{"compound": "Ga4ZnAs4S", "space_group": "R3m, No. 160", "method": "r²SCAN+rVV10", "net magnetic moment μ [μB/atom]": 0.00}
{"compound": "In5ZnZr6", "space_group": "Cmmm, No. 65", "method": "DFT (r2SCAN)", "ρ [g/cm³]": 7.69, "E_compound − E_competing phases [meV atom⁻¹]": 18, "crystal binding energy relative to isolated atoms [eV per atom]": 4.37, "density of states at the Fermi energy [per eV per atom]": 0.66}
{"compound": "Al7YN8", "space_group": "Cm, No. 8", "system": "Ni incorporated on the Al sublattice (Ni_{Al})", "method": "the study of a defect (r²SCAN, against HSE06's band edges)", "ΔE_f of the defect at midgap under optimal growth conditions for its formation [eV]": 2.39}
{"compound": "SnBe16Zn15Se32", "space_group": "I-4, No. 82", "method": "B3LYP", "E_f [eV per atom]": -0.91}
{"compound": "SiO2", "space_group": "Pm-3m", "system": "Se on Si's site", "method": "the study of a defect in HSE06 (with r²SCAN's lattice and size correction)", "donor ionisation energy E_C − E_D calculated with HSE06 [eV]": 6.36, "defect acceptor charge transition level (CTL) relative to E_V from the HSE06 hybrid functional [eV]": 6.07, "depth of the deepest CTL from the closest band edge (HSE06 hybrid functional) [eV]": 1.28}
{"compound": "CeSrN2", "space_group": "R-3m, No. 166", "method": "r²SCAN+rVV10", "smallest vertical gap to the next band up among states near the conduction band edge [eV]": 0.23, "electron effective mass in the lightest direction [m₀]": 3.84, "effective electron mass m_n* in the direction of largest mass [m₀]": 9.13, "abs(E_c↑ − E_c↓) [eV]": 0.00, "CB to CB+1 separation ΔE at the CBM k-point [eV]": 0.43, "smallest energy separation to the next band among states near the valence band maximum [eV]": 0.01}
{"compound": "GaMo2", "space_group": "P-3m1, No. 164", "method": "DFT (r2SCAN)", "theoretical bandgap [eV]": 0.00}
{"compound": "Al2GeSe", "space_group": "I-42d, No. 122", "method": "HSE06+D3", "E_f [eV per atom]": -0.37}
{"compound": "NbYCa2O6", "space_group": "P21/c, No. 14", "method": "DFT (r2SCAN)", "K_0 [GPa]": 151}
{"compound": "Al4Zr3C6 (0001)", "space_group": "R-3m, No. 166", "method": "DFT (r2SCAN)", "work function [eV]": 4.28}
{"compound": "Zn31CaO16S16", "space_group": "C2, No. 5", "method": "r²SCANh", "ρ [g/cm³]": 4.79, "E_compound − E_competing phases [meV atom⁻¹]": 81}
{"compound": "BiPd2Lu5", "space_group": "I4/mcm, No. 140", "method": "r²SCAN+rVV10", "shear modulus μ [GPa]": 28, "modulus of elasticity [GPa]": 75}